Calculated properties

## HfZrO4 (Cmmm, orthorhombic), P substituting for O, at the 4g position coordinated by 1 Hf and 2 Zr atoms, mean bond length 2.10 Å, optimal growth conditions for incorporation, with P and O chemical potentials of 0 and -3.99 eV referenced to the pure elements
r²SCAN with HSE06 band edges results
remark: an unsure finite-size correction; the host itself is unstable; the chemical potentials are unsure; not checked against measurements
defect formation energy at the valence band maximum (q = +5): -11.51 eV

## gas-phase reaction SiMe3(NH2) → SiMe3 + NH2
ωB97M-V//PBE0-D3(BJ) results
remark: not checked against measurements
reaction enthalpy for bond cleavage at 298 K: 461.5 kJ/mol
reaction free energy at 298 K and 1 bar: 415 kJ/mol
reaction free energy at 500 K and 1 bar: 384 kJ/mol
reaction free energy at 700 K and 1 bar: 353 kJ/mol

## (2×2) phase of fcc-site O on Ir(111) at 1/4 ML coverage, surface Ir atom (bonded to 9 Ir, and to F of the adsorbate; 1.2 Å below the adsorbate-free surface's top heavy atom; one of 2 alike) beside reacted SF4 (split into F2OS (with O from the slab, on Ir) and 2 × F (on Ir)), θ = 0.98 nm⁻²
r²SCAN ΔSCF on r²SCAN+rVV10 geometries results
remark: its lab check passed, but had no case like this; other products may be lower
Ir 4f7/2 XPS peak position on a Fermi-referenced binding-energy scale calibrated with one measured line: 60.82 eV
Ir 4f7/2 binding energy shift relative to the substrate peak: 0.01 eV
Ir 4f7/2 XPS shift due to initial-state effects, measured from the substrate's own peak: 0.01 eV
relaxation contribution to the Ir 4f7/2 chemical shift with respect to the substrate peak: 0.00 eV

## gas-phase reaction SiI3OCH(CH3)2 → SiI2OCH(CH3)2 + I
CCSD(T)//PBE0-D3(BJ) results
remark: not checked against measurements
molar reaction enthalpy at 298 K: 294.0 kJ/mol

## CHCO* → CHC* + O* on Ru(10-11)
r²SCAN+rVV10//rev-vdW-DF2 results
remark: not checked against measurements
reaction energy relative to isolated adsorbed species, without coadsorbate interactions: -0.98 eV

## amorphous InGaZnO_x (In/Ga/Zn molar ratio 5/1/6), Zn atom (bonded to 4 O; 3.43 Å from the defect) at an O vacancy holding two H (charge +2; as one H on metal and a hydroxyl; the missing O was bonded to 2 In and 1 Ga; nearest metals Ga at 1.7 Å, In at 2.1 Å, Zn at 3.2 Å, In at 3.3 Å and Zn at 3.4 Å)
DFT (r2SCAN) results
remark: such values missed their lab check; a learned potential made the glass
⁶⁷Zn NQCC (C_Q): -18.1 MHz
electric field gradient asymmetry parameter: 0.73

## NiAl (Pm-3m, cubic), Hf diffusion by exchange with a vacancy, substitutional on the Al site, paired with an Al vacancy, chemical potentials limited by the elemental phases or spontaneous vacancy formation, competing compounds neglected
DFT (r2SCAN) results
remark: this method missed its lab check; an upper bound; diffusion in real samples may be far faster
Ea for diffusion, equilibrium cv, Ni-rich: 2.74 eV
Ea for diffusion, equilibrium cv, Al-rich: 3.80 eV

## F_O in a-Ga2O3, O site, pre-defect bonds to Ga of 1.81/1.89/1.90 Å, EF = EC, vs. ½F2 and ½O2
HISS results
remark: a learned potential made the glass; not checked against measurements; one site in one model; the ion has left its site, so it's more like an interstitial near a neutral vacancy
defect formation energy E^f[X^q] for q = -1: -0.21 eV

## Cl-covered Si(111), reaction SiCl2(g) + Cl* → SiCl3* (insertion in a surface bond) at a surface Si atom, 1.15 nm² cell
HSE06-D3(BJ)//r²SCAN+rVV10 with a ωB97M-V cluster correction results
remark: not checked against measurements
adsorption energy before reaction, E(adsorbed) − E(separated): -0.34 eV
product energy referenced to the separated reactants: -0.67 eV

## RhCp(CO)2 adsorbed on Rh(111) precovered with 3.8 NH per nm², in-plane cell area 1.57 nm²
rev-vdW-DF2 results
remark: this method missed its lab check on clean surfaces; it may split as it lands
E_ads − E_ads(clean surface), positive if weaker: 0.30 eV

## amorphous indium-gallium oxide (2:1 In:Ga), O atom (neighbours Ga at 1.86 Å (which has 3 O), In at 2.10 Å (5 O), In at 2.16 Å (5 O); 3.18 Å from the defect) at an O vacancy holding one H (charge 0; as H on metal; the missing O was bonded to 2 In and 1 Ga; nearest metals In at 1.9 Å, In at 2.0 Å, Ga at 2.7 Å, In at 3.4 Å and In at 3.6 Å)
LAK on r²SCAN geometries results
remark: not checked against measurements; a learned potential made the glass; it may ionize in a larger cell; this form is never the stable one in HSE06
¹⁷O isotropic hyperfine coupling constant: -41.7 MHz
oxygen-17 principal hyperfine parameter A of smallest magnitude: -28.7 MHz
¹⁷O HFC tensor principal value of intermediate magnitude: -29.1 MHz
principal ¹⁷O hyperfine coupling constant of largest magnitude: -67.3 MHz

## gaseous Ni(CH3O)(acac), acac: acetylacetonate
ωB97M-V//ωB97X-D3(BJ) results
remark: the singlet is spin-contaminated, so the true gap may be twice this
ΔE(triplet → singlet): 37.1 kJ/mol

## 4H-SiC, Mg at an interstitial site, at the lowest point of the migration energy curve
hybrid DFT (HSE06) results
remark: not checked against measurements
minimum principal component of the elastic dipole tensor, charge state +2, Fermi level at the valence band maximum (positive for expansion): 6.1 eV
intermediate principal value of the elastic dipole tensor (positive = expansive) for charge state +2, Fermi level at the VBM: 18.9 eV
largest principal value of the elastic dipole tensor in charge state +2 with the Fermi level at the VBM (positive for lattice expansion): 18.9 eV

## 4-layer stack of BN in Ab Bc Ca Bc stacking, stacking listed bottom to top, anions in uppercase
rev-vdW-DF2 with spin-orbit coupling results
remark: not checked against measurements
contribution of layer 1 from the bottom to the conduction band minimum: 8 %
contribution of layer 2 from the bottom to the conduction band minimum: 27 %
contribution of layer 3 from the bottom to the conduction band minimum: 56 %
contribution of layer 4 from the bottom to the conduction band minimum: 9 %

## amorphous InGaZnO_x (In/Ga/Zn molar ratio 3/1/1), In atom (bonded to 7 O; to 6 O without the defect; 3.52 Å from the defect) at interstitial H (charge -1; as H on metal; nearest metals Zn at 1.6 Å, Zn at 1.7 Å, In at 2.6 Å, In at 2.7 Å and In at 3.5 Å)
LAK on r²SCAN geometries results
remark: such values missed their lab check, which had only other elements; a learned potential made the glass; usually not the lowest form at this charge; includes a lasting rearrangement of the glass
¹¹⁵In quadrupolar coupling constant C_Q: -204 MHz

## one hydrogen atom introduced into the amorphous MoN structure, in one cell, at the highest saddle of the easiest endless path, with nearby atoms N 1.63, Mo 1.76, Mo 1.95, Mo 2.18 Å away, without zero-point energy
DFT (r2SCAN) results
remark: not checked against measurements; for H in metallic glasses such barriers are mostly above the measured ones; a learned potential made the glass
overall activation barrier per atom for permeation from H2 in the gas phase: 1.10 eV
activation energy for diffusion Qd: 1.44 eV

## bare, unpassivated (001) surface of the C54 polymorph of TiSi2, surface Si atom (bonded to 2 Si and 4 Ti, and to Mo of the adsorbate; 0.1 Å below the adsorbate-free surface's top heavy atom; one of 2 alike) beside reacted MoF6 (split into F4Mo (on Si and Ti) and 2 × F (on Ti)), θ = 0.64 nm⁻²
r²SCAN on r²SCAN+rVV10 geometries results
remark: the thin slab distorts; the surface is metastable, as it has a lower form; other products may be lower
Bader charge on Si in the ground state: -0.44 e
Si Bader charge (core-hole state, incl. hole charge): -1.07 e

## hydrogen interstitial (H_i) in a-In-Ga-Zn-O with In:Ga:Zn = 1:3:6, average over sites
HSE06 (relaxed in HSE06) results
remark: a learned potential made the glass; not checked against measurements; the RPA puts such levels lower in energy; some of its traps are shallow in r2SCAN, and may ionise in a larger cell
E_CBM - E(+/−): -0.40 eV
position of the +1/-1 charge-state transition below the conduction band bottom, once each charge state has taken any downhill hop: -0.41 eV

## gas-phase ion-pair formation e⁻ + SiF3(acac) → SiF3⁻ + acac⁺ (rearranged) + e⁻, acac: acetylacetonato
PBE0-D3(BJ)//ωB97X-D3(BJ) results
remark: not checked against measurements
thermochemical onset at 0 K: 10.69 eV

## one Mo atom filling a single Ti vacancy 1.3 Å beneath the Al-terminated (110) facet of Al3Ti
BEEF-vdW on rescaled rev-vdW-DF2 geometries results
remark: the same calculation in rev-vdW-DF2 missed its lab check on pure metals
E_sub (Mo replacing Ti, solid Mo and Ti as references): 0.04 eV
segregation energy ΔE_seg referenced to a like site 4.0 Å beneath the surface (negative values favour this site): -0.04 eV

## baddeleyite-type HfO2, Si substituting for Hf neighboring a native O interstitial, defect charge 0, O site with CN = 4, C1 point symmetry
RPBE at r²SCAN's lattice results
O-O bond distance at the defect site: 1.447 Å
average distance between the defect Si atom and 2 neighboring O atoms: 1.713 Å

## SiI2CH2CHCH2* dissociation to SiICH2CHCH2* + I* on Ni-terminated δ-Ni2Si(100) (cell axes ordered b < a < c)
RPBE//rev-vdW-DF2 results
forward activation barrier from the adsorbed reactant: 0.02 eV

## tetragonal (P42/nmc) phase of HfO2 doped with Al on 18.8% of cation sites, with 4.69% of the O sites vacant for charge compensation, stress-free, Hf26Al6O61 SQS supercell, one configuration
DFT (r2SCAN) results
remark: the same calculation in r2SCAN+rVV10 missed its lab check; the tetragonal cell is distorted, and is tetragonal only on average
mean static relative permittivity at constant strain: 24.0
lowest eigenvalue of the clamped static dielectric tensor: 18.0
middle eigenvalue of the static dielectric tensor at fixed strain: 24.7
highest principal component of the static clamped-strain permittivity: 29.4

## amorphous indium-gallium oxide (1:1 In:Ga), In atom (bonded to 6 O; 3.53 Å from the defect) (the lower in shift of 2 such) at interstitial H (charge -1; as H on metal; nearest metals Ga at 1.6 Å, In at 1.8 Å, Ga at 3.3 Å, In at 3.3 Å and In at 3.5 Å)
DFT (r2SCAN) results
remark: not checked against measurements; a learned potential made the glass; usually not the lowest form at this charge; includes a lasting rearrangement of the glass; without the cell's charged background, about 0.2 eV higher per unit of positive charge; with the core hole its sign may differ
In 1s binding energy shift without final-state effects, relative to the In average in the defect-free film: -0.44 eV
initial-state ΔBE(In 1s) vs. the same atom without the defect: -0.13 eV

## tetragonal rutile SnO2, Mo substituting for Sn, charge +2, atom: Sn with 6 O at 2.02 to 2.18 Å, 3.2 Å from the defect
HSE06 ΔSCF on r²SCAN geometries results
remark: such values missed their lab check, which had only other elements
Sn 3d core-level binding energy shift from the defect-free crystal: 1.01 eV

## gas-phase dissociation In(MeCp)Me⁻ (rearranged) → InMe⁻ + MeCp
ωB97M-V//ωB97X-D3(BJ) results
remark: not checked against measurements
dissociation energy D_0: 2.73 eV

## w-Zn0.67Mg0.33O with 12.5% Al and 6.25% compensating vacancies on the cation sublattice, stress-free, Zn23Mg16Al6O48 SQS supercell, one configuration
DFT (r2SCAN) results
remark: not checked against measurements
a lattice parameter: 3.230 Å
lattice constant c: 5.104 Å

## gas-phase reaction InMe2F → InMeF + Me
r²SCAN-D4//PBE0-D3(BJ) results
remark: not checked against measurements
reaction enthalpy for bond cleavage at 298 K: 234.0 kJ/mol

## solid AlF3 (R-3c), etch reaction AlF3(s) + 2 NH3(g) → AlF(NH2)2(g) + 2 HF(g)
r²SCAN+rVV10 results
overall energy of reaction per atom etched: 5.32 eV

## methyl-functionalized amorphous SiO2 representing SiOCH (Si-CH3 density 2.8 nm⁻², OH density 1.4 nm⁻²) after the surface reaction O-H* + MoOF4 → O-MoOF3* + HF, reaction MoOF3* + H2 → MoHOF2* + HF, 1.45 nm² surface unit cell, gas-phase pressure of 10 Pa
transition-state theory on HSE06-D3(BJ)//r²SCAN+rVV10 results
remark: not checked against measurements; one patch of a glass that a learned potential made; the reference surface relaxed to a lower form; the slab may have a lower form
common logarithm of the net per-site reaction rate in s⁻¹ at 150 °C, competition from other reactions ignored: -15.9
common logarithm of the net per-site reaction rate in s⁻¹ at 250 °C, competition from other reactions ignored: -12.4
common logarithm of the net per-site reaction rate in s⁻¹ at 350 °C, competition from other reactions ignored: -10.0
common logarithm of the net per-site reaction rate in s⁻¹ at 450 °C, competition from other reactions ignored: -8.3

## gaseous GeCl2I⁻, singlet, anion of: dichloroiodogermyl radical
ωB97X-D3(BJ) results
zero-point energy: 0.074 eV

## gaseous TaMe2, name: dimethyltantalum
ωB97M-V//ωB97X-D3(BJ) results
remark: a ground state's spin is unsure
ΔE for anion relaxation from the neutral equilibrium structure: -0.07 eV